{"compound": "near-interface Si DB (three Si back bonds) with extra S in HfO2/Si(001)", "system": "0.6 Å below the upper HfO2/Si(001) interface (interface 1), in the Si", "method": "HISS", "remark": "one site in one model; a nearby site is lower; a lower state of another sort isn't counted; the site was built around H, so may be tight; a lower structure may be missing; the passivant also bonds to other atoms; includes a wider rearrangement of the stack; not checked against measurements", "binding energy (positive if bound) relative to a free S atom (charge +1 before and after) [eV]": 3.50}